First-principles data

## vacuum-separated HfO2 (001) slab containing 6 cation planes and constructed from the tetragonal structure (space group P42/nmc), indexed on a 3.6 × 3.6 × 5.2 Å cell, with 1 HF taken up on each face per 25 Å² cell
r2SCAN on r2SCAN+rVV10 geometries results
remark: not checked against measurements; the film left that phase as it relaxed, and what it became depends on the search; the bare film is only metastable
[E(slab + n HF) − E(bare slab) − n E(HF)]/n: -2.788 eV

## ordered AlSb0.125As0.875 [F-43m], C dopant on an As site, an ordered alloy, on the 24g site with 4 Al neighbours at a mean 2.47 Å
r2SCAN with HSE06 band edges + a hydrogenic model with r2SCAN's band mass results
remark: this method missed its lab check
(0/1−) charge transition level above the VBM: 0.08 eV
(0/1−) charge transition level below the CBM: 1.57 eV

## InN [P63mc], wurtzite structure, in tension along [0001], other stresses relaxed
r2SCAN results
remark: this method missed its lab check
theoretical tensile strength, taken at the first true-stress peak: 25.0 GPa
theoretical strength as a fraction of the modulus of elasticity E: 0.138

## the third intermediate in the aqueous cleavage of the Si-N bond of Si(NH2)F2-N(SiH3)2 (a cluster model of silicon nitride) by water (helped by NH3), 3 further explicit waters, etchant at 1 mol/L, associative path; at this point: adduct
B3LYP-D4/C-PCM results
Si–N distance to the leaving group: 1.740 Å
new Si–O bond length: 1.648 Å
angle subtended at the central atom by the added group and the leaving group: 125 deg

## N2H4* → 2 NH2* on F-precovered Ru(0001) (11.8 F/nm²), simulation cell of 1.02 nm² in the surface plane
rev-vdW-DF2 results
remark: this method missed its lab check on clean surfaces' barriers
E_a from the adsorbed reactant: 1.60 eV
reverse barrier referenced to the products adsorbed separately: 1.27 eV
transition-state destabilisation relative to the clean surface, both energies referenced to the gas (positive = less stable): -0.06 eV

## atomic H on Mo(321) pre-covered by ethylbenzene at 1.8 molecules/nm², 1.67 nm² cell, PhEt: ethylbenzene
rev-vdW-DF2 results
remark: this method missed its lab check on clean surfaces; the clean surface's cell may differ in width
ΔE_ads relative to the clean surface (positive = weaker adsorption): 0.02 eV

## monoclinic ZrO2 [P21/c], Sc on Zr's site next to a vacancy of O, charge 0, spin 1/2, on the O site with 3 Zr at a mean 2.09 Å, about C1 symmetry, nucleus: O with 4 Zr at 2.11 to 2.28 Å, 4.97 Å from the atom with the most spin
PBEsol on HSE06 geometries results
remark: the sign means little, as η is near 1
¹⁷O nuclear quadrupole coupling e²Qq/h: -0.68 MHz

## diamond (C), substitutional Er impurity, charge -1
PBEsol (partly with r2SCAN force constants) + T-matrix results
remark: not checked against measurements; from a small supercell, whose images affect the defect strongly
lowest resonant phonon-scattering frequency, sharp or broad, from the scattering phase shifts: 2.7 THz

## α-cristobalite SiO2(101) slab bearing 4.9 single silanols (≡Si-OH) per square nanometer of surface, band of the bend of CH bonded to two C and Ru (mixed with the Si-O stretch of OH bonded to Ru and Si; the 5th highest in wavenumber of 5 such; 6 modes per cell) at the reacting site after the step O-H* + RuCp2 → O-Ru(C5H5)* + CpH, 1.6 nm² cell
r2SCAN+rVV10 results
remark: such values missed their lab check in r2SCAN+rVV10; the product may have lower forms
ω_harm (lowest mode of the band): 818 cm⁻¹
harmonic wave number of the uppermost mode in the band: 903 cm⁻¹

## wurtzite GaN, Be–Ca defect pair (Be_{i}–Ca_{Ga}), charge +1, C1 but nearly Cs symmetry, local vibrational mode: the 2nd highest of 9 found about its light atoms
r2SCAN results
remark: further local modes may be missing
ω_harm: 825 cm⁻¹

## amorphous indium gallium zinc oxide with an atomic ratio of In:Ga:Zn = 2:3:1, O atom (neighbours Ga at 1.81 Å (which has 4 O), In at 2.14 Å (5 O), In at 2.17 Å (4 O); 3.38 Å from the defect) at an O vacancy (charge 0; the missing O was bonded to 3 In; nearest metals In at 1.8 Å, In at 2.0 Å, In at 2.5 Å, Zn at 3.4 Å and Ga at 3.5 Å), 1 eV broadening, energy scale calibrated to ZnO's measured peak
r2SCAN with half a core hole results
remark: such values missed their lab check; a learned potential made the glass
rising-edge energy at 0.25 Mb in the O K-edge absorption spectrum: 531.22 eV
O K-edge XAS intensity-weighted average energy (IWAE, 528–548 eV): 539.09 eV
O K-edge NEXAFS peak position (1st of 3): 537.5 eV
O K-edge absorption peak energy (2nd of 3 peaks): 542.9 eV
oxygen K-edge NEXAFS peak position (3rd peak out of 3): 546.8 eV

## Co(CO)4* on Al/Co-terminated CoAl(110) precovered with 3.3 C2H5/nm², 0.91 nm² cell
rev-vdW-DF2 results
remark: it may split as it lands
net adsorbate charge (Bader partitioning of the electron density): -1.21 e
adsorbate-induced work function change: 1.09 eV
highest harmonic wavenumber of the adsorbate: 1981 cm⁻¹

## reaction Ir(C2H4)2(acac)* → Ir(C2H4)(acac)* + C2H4* on Ir(211) precovered with 2.2 Si per nm², 1.82 nm² cell, acac: acetylacetonate
harmonic transition-state theory on optB88-vdW//rev-vdW-DF2 results
remark: the same calculation in rev-vdW-DF2 missed its lab check on clean surfaces' barriers; an adsorbed state may be short-lived; only an estimate, as no saddle converged; may be too fast, as any rise to the separated fragments isn't counted
log10 k_fwd (s⁻¹) at 200 °C: 6.2
log10 k_fwd (s⁻¹) at 300 °C: 7.3
log10 k_fwd (s⁻¹) at 400 °C: 8.1

## β-Si3N4(0001) slab with 6.0 NH2 and 6.0 NH surface sites per nm², reaction N-H* + SnMe(NMe2)3 → N-SnMe(NMe2)2* + HNMe2 (first ligand exchange), 1.50 nm² cell
r2SCAN+rVV10 results
length of the new tin–nitrogen bond in the reaction product: 2.01 Å

## the aqueous cleavage of the Si-C bond of Si(OH)2F-CH3 (a cluster model of a low-k organosilicate) by H3PO4, 3 further explicit waters, etchant at 1 mol/L, associative path
ωB97M-V/C-PCM//B3LYP-D4 results
remark: this method missed its lab check
Gibbs free energy barrier at 25 °C (largest rise from the reactants or any preceding minimum): 166.8 kJ/mol
log10 k (Eyring, per bond, k in s⁻¹, 25 °C, 1 M etchant): -16.4

## H interstitial in the interfacial region of HfO2 on In-terminated (001) InP, 4.3 Å into the amorphous HfO2 from interface 1, the upper cation-terminated (001) face of InP against HfO2, bonded to 1 O at charge +1, bonded to 3 Hf at charge -1, Fermi level at the VBM of InP, against H2 molecules
r2SCAN results
remark: one site in one model; its depth differs with its charge; not checked against measurements
formation energy for a defect charge of -1: 2.11 eV